{"formula": "Na4Bi2O5", "sg": "P-1, No. 2", "xc": "HSE06 (on a learned potential's structures, which DFT didn't relax again where its forces were small, with any size correction from that potential's own relaxations, and in HSE06's lattice)", "remark": "here with no correction for the supercell's size", "migration barrier for interstitial Cu along the easiest path, by HSE06 [eV]": 0.768}